crystal, symmetry, system, method, remark, result
CsNbWTe₄, #57, "temperature: 600, bands: hse06, carriers: holes, doping: 19", "AMSET without the carriers' screening of phonons (r²SCAN's bands fitted to HSE06's, with spin-orbit coupling)", -, hole mobility at 600 K (AMSET) 26 cm2/V·s; second-best-axis μp at 600 K computed with AMSET 38 cm2/V·s; polar optical phonon (POP) fraction of intrinsic hole scattering at 600 K 95 %; intrinsic hole–polar-phonon scattering rate at 600 K 113.4 per ps; AMSET-calculated mobility at 600 K for a hole concentration of 10¹⁹ cm⁻³ 22 cm2/V·s; p-type conductivity at p = 10¹⁹ cm⁻³ and 600 K (AMSET) 35 S/cm
Li₂BaW₂O₈, #14, -, HSE, -, calculated smallest valence-to-conduction band separation at the same k-point 6.57 eV; bandgap calculated with spin–orbit coupling (SOC) 6.52 eV
Pr2BC2, I4/mmm, -, r²SCAN, 4f levels left out, calculated band-gap energy 0.00 eV
TiV₂O₇, #5, -, r²SCAN+U, without LO-TO splitting, top zone-centre optical mode 1027 cm⁻¹
GeMoO₄, #65, -, r²SCAN, -, total magnetic moment per atom 0.00 μB/atom
LiSc₂O₃(1 3 0) surface, #71, -, r²SCAN, -, WF 2.15 eV
RaSnF₆(112̄0) surface, #148, -, r²SCAN, -, surface energy 0.29 J/m^2
AlMoO₃, #161, "temperature: 300, grain: 20", "Boltzmann equation in PET-OMat, on a structure that the potential relaxed and DFT didn't", -, "wave-like tunneling fraction of κL at 300 K from the Boltzmann transport equation with a machine learning potential 2.91 %; four-phonon scattering fraction for heat-carrying phonons at 300 K (BTE, MLIP) 5.3 %; phonon MFP at 50% of cumulative κL at 300 K from the Boltzmann transport equation with an MLIP 50.8 nm; lattice contribution to the a-axis thermal conductivity at 300 K (MLFF + BTE) 12.08 W m⁻¹ K⁻¹; lattice thermal conductivity κb at 300 K from BTE calculations with an ML potential 12.08 W m⁻¹ K⁻¹; c-axis lattice thermal conductivity at 300 K from the Boltzmann transport equation with a machine-learned potential 12.62 W m⁻¹ K⁻¹"